Simulation summary

wurtzite AlN co-doped with 12.5% Mg and 12.5% Zr on the cation sublattice, with the dopants restricted to every other basal plane, stress-free, Al36Mg6Zr6N48 cell; DFT-PBEsol; longitudinal bulk acoustic wave velocity along the c axis, open circuit: 9.08 km s⁻¹
β-silicon nitride (space group #176), Pd on the Si site (Pd_{Si}), net spin 3 μB at charge -1 and 2 μB at charge -2; DD-r²SCAN (remark: the spin is unsure; such values missed their lab check); spectral width of the emission at T = 0 K (e⁻ capture, initial q = -1): 0.48 eV; luminescence band width at 0 K for capture of a hole by the defect with charge -2: 0.49 eV
germanium (space group #227), under a constant hydrostatic pressure of 4 GPa, in shear on (111) along [11-2], other stresses relaxed, stress and strain counted from the hydrostatic state; DFT-r2SCAN; strain along the plane normal under 1.4% shear: 0.0 %; strain along the plane normal under 3.5% shear: 0.0 %; strain along the plane normal under 7% shear: 0.1 %; strain along the plane normal under 10.5% shear: 0.2 %; strain along the plane normal under 14% shear: 0.3 %; strain along the plane normal under 17.5% shear: 0.3 %
isolated neutral Zn–Cs atom pair, lowest electronic state found, classical scattering by the repulsive part of the potential, by centre-of-mass energy; scalar-relativistic Hartree-Fock (remark: not checked against measurements); momentum-transport cross section for collisions at 100 eV: 4.76 Å²; momentum-transport cross section for collisions at 300 eV: 2.94 Å²; momentum-transport cross section for collisions at 1000 eV: 1.64 Å²; momentum-transport cross section for collisions at 3000 eV: 0.862 Å²
aqueous C4H16N3³⁺, singlet, protonated at amine N ×3; ligand, in any protonation state: diethylenetriamine; ωB97M-V/SMD//B3LYP-D4 with no outer waters; q_IAO(most negative donor atom): -0.46 e; partial charge on the most positive H atom from intrinsic atomic orbital analysis: 0.401 e
thermal ALD of Rh on Rh(111) from Rh(MeCp)(chd), then NH3, doses: 10 Pa for 2 s then 100 Pa for 10 s, with 5 s purges, chd: 1,3-cyclohexadiene; a mean-field microkinetic model on r²SCAN+rVV10//rev-vdW-DF2 (worse than guessing on published processes) (remark: this model missed its lab check; the model has no sink for the precursor's carbon, so any that stays limits growth; the slab's lower magnetic state isn't used; self-limited growth, with solid C favoured); net Rh loading per cycle at T = 400 °C: 1.8 atoms/nm²
the reaction Ru(EtCp)(dmpd)* → Ru(cyclo[C(CH2CH3)CCHCHCH])(dmpd)* + H* on Ru(10-15), dmpd: 2,4-dimethylpentadienyl; rev-vdW-DF2 (remark: this method missed its lab check; the barrier may be far too high, as the path may not begin at the reactant's lowest pose); Ea from the adsorbed reactant: 1.01 eV; transition-state energy referenced to the vapor-phase reactant: -3.11 eV
reaction AlH2(Me-amd)* → AlH(Me-amd)* + H* on Ir(111), Me-amd: N,N'-dimethylacetamidinate; RPBE//rev-vdW-DF2; transition-state energy referenced to the vapor-phase reactant: -3.01 eV